h-BN (P6_3/mmc), complex formed by carbon on the nitrogen site and carbon on the boron site, at the measured lattice, charge -1, spin 1/2, about C2v symmetry, nucleus: B with 3 N at 1.44 to 1.45 Å, 2.49 Å from the atom with the most spin, mean of 2 alike by DD-PBE0 on HSE06 geometries -> isotropic component of the boron-11 hyperfine interaction 3.37 MHz, b(¹¹B) (A∥ = a + 2b) 2.30 MHz, boron-11 quadrupole coupling constant (QCC) 3.44 MHz, integrated spin magnetization in the atom's Voronoi volume 0.037 electrons